DFT results

Calculations on Ti substituting for Sc at the Σ5 (210)[001] symmetric tilt grain boundary in L12 Al3Sc (0.89 solute atoms per nm²) with r2SCAN yield a shortest Ti-Al distance of 2.74 Å and an expansion normal to the boundary, relative to the clean one of 0.01 Å.